First-principles data

crystal; system; theory; share of the named motion in the band [%]
(101)-oriented alpha-cristobalite SiO₂ with 4.9 Q3 Si-OH surface sites per nm²; "band of the rock of CH3 bonded to Si (mixed with the antisymmetric Si-C stretch of CH3 bonded to Si; the 3rd highest in wavenumber of 3 such; 2 modes per cell) at the reacting site before the step O-SiMe3* + Sn(NMe2)4 → O-Sn(NMe2)3* + SiMe3(NMe2) (earlier: SiMe3(NMe2) binds at O-H and loses NMe2 as HNMe2), 1.6 nm² cell"; r²SCAN+rVV10; 70